DFT results

At the r2SCAN+U level, Ba4Fe6O13 (barium iron oxide) [I-43m, no. 217] shows a net magnetic moment μ of 0.0 μB/atom.